surface reaction CH$_{2}$F$_{2}$_ads → CHF$_{2}$_ads + H_ads on single-crystal Rh(100) by optB88-vdW//rev-vdW-DF2 (remark: the same calculation in rev-vdW-DF2 missed its lab check) → activation barrier from the adsorbed reactant 0.62 eV, energy of the transition state relative to the gas-phase reactant 0.33 eV
conversion of adsorbed N$_{2}$H$_{4}$ to adsorbed NH$_{2}$NH plus adsorbed hydrogen on Ru(10-15) covered beforehand by 0.6 p-cymene per nm², 1.69 nm² cell, cymene: p-cymene by RPBE//rev-vdW-DF2 (remark: the search may have missed a lower arrangement of the layer) → activation barrier from the adsorbed reactant 0.73 eV, reverse activation barrier from the separately adsorbed products 0.93 eV
loss of an H atom from surface-bound Mo((CH$_{3}$)$_{3}$CN)2(N(CH$_{3}$)$_{2}$)2, leaving Mo((CH$_{3}$)$_{3}$CN)2(CH$_{3}$NCH$_{2}$)(N(CH$_{3}$)$_{2}$)* and H* on Mo(110) with a 24.0 B/nm² precoverage, 1.75 nm² surface supercell by r2SCAN+rVV10//rev-vdW-DF2 (remark: the same calculation in rev-vdW-DF2 missed its lab check on clean surfaces' barriers; the search may have missed a lower arrangement of the layer) → activation barrier from the adsorbed reactant 0.89 eV, energy of the transition state relative to the gas-phase reactant -3.49 eV
Ir(CH$_{2}$CHCH)_ads → Ir_ads + CH$_{2}$CHCH_ads on iridium (100) by r2SCAN+rVV10//rev-vdW-DF2 (remark: the same calculation in rev-vdW-DF2 missed its lab check) → activation barrier from the adsorbed reactant 0.61 eV